Calculated properties

## AlZn₂Cu₄ in I4/mmm
DFT-PBEsol results
lowest optical phonon frequency at Γ (imaginary shown as negative): 53.68 cm-1
basal-plane resistivity due to electron-phonon scattering at 300 K: 7.023 uOhm cm
c-axis electron-phonon resistivity at 300 K: 5.651 uOhm cm
electron-phonon coupling parameter: 0.242
electronic mean free path at T = 300 K: 18.27 nm

## NbCa₅O₆ in C2/m
DFT-r2SCAN results
average volume per atom: 13.0 Å³ per atom